First-principles data

At the rVV10 level, InGa3Te2Se2 [R3m] (+1% biaxial strain in the (0001) plane, other dimensions held) (remark: without LO-TO splitting) shows a top optical phonon of 260 cm-1.
At the LDA (VWN) level, Li2CsSb [No. 59] (remark: doubtful) shows a hole mass (harmonic mean over directions) of 0.337 m_e.